Computed values

* NaF(110) covered by Cr(110): r2SCAN+rVV10 equilibrium interface separation d_eq 2.18 angstrom
* Ca-terminated CaZrO3(010) covered by Fe(110): r2SCAN+rVV10 equilibrium interface separation d_eq 2.40 angstrom